r²SCAN+rVV10 run on single F atom on freestanding 1L h-BN with one V_B defect (remark: only between two bound sites, not for getting free; leaving the opening costs more) finished: zero-point correction to the barrier to pass through the sheet from where it lands = 0.00 eV
r²SCAN+rVV10 run on one C atom on free-standing monolayer h-BN with a single B vacancy (remark: only between two bound sites, not for getting free) finished: zero-point correction to the barrier to pass through the sheet from where it lands = -0.02 eV
r²SCAN+rVV10 run on one O atom on free-standing monolayer 1H-MoS2 with O in place of one S of the upper face (remark: bonds of the sheet break open; the atom probably desorbs more easily than it passes; changing places with one of the sheet's atoms may be far easier) finished: zero-point correction to the barrier to pass through the sheet from where it lands (from above) = 0.00 eV
r²SCAN+rVV10 run on single N atom on a pristine freestanding 1H-WS₂ monolayer (remark: bonds of the sheet break open; a trap on the path costs more to leave; the atom probably desorbs more easily than it passes) finished: zero-point correction to the barrier to pass through the sheet from where it lands = 0.02 eV